Calculated properties

With r²SCAN, we obtain for Ta<sub>2</sub>TiFe<sub>3</sub>Co<sub>3</sub>Si<sub>3</sub> (Imm2) an average nearest-neighbor distance around Ta (CN = 8) of 2.510 Å.

With r²SCAN, we obtain for Ti<sub>3</sub>Ta<sub>2</sub>NbW<sub>3</sub>Al<sub>3</sub> (Imm2) an average nearest-neighbor distance around Ta (CN = 8) of 2.771 Å.

Calculations on Ti<sub>3</sub>TaNb<sub>2</sub>W<sub>3</sub>Al<sub>3</sub> (Imm2) with r²SCAN yield an average nearest-neighbor distance around Ta (CN = 8) of 2.772 Å.